Calculated properties

We ran SevenNet-0 (machine-learned potential) on a neutral cobalt vacancy (V_{Co}) in CoCu₄Zr (#216) (24-atom cell, from the pure elements) and found that its formation energy E_f is 0.8 eV.
We ran MACE-MPA-0 (machine-learned potential) on Fe₄NbPt₅ (#123) and found that its ΔH_f is -0.3 eV atom⁻¹.
When a slab cut parallel to the (110) plane of AlCo₂Mn (about 10 Å thick, with Sn for the outermost Al) is calculated with DFT-LDA, the total magnetic moment per atom is 1.0 Bohr magnetons per atom.
When N₅Sn₂Ti₃ (#12) is calculated with DFT (PBEsol), the cell parameter a is 11.62 Å, the length of lattice vector b is 3.073 Å, the c-axis length is 7.736 Å, the calculated density is 6.298 g cm⁻³, the mean NN distance is 2.039 Å and the β (conventional cell) is 120.6 °.